Computed values

[rev-vdW-DF2] N2 adsorbed on Pt(111): nearest surface Pt distance from adsorbate N = 1.96 Å, d_N–N of the adsorbed species = 1.11 Å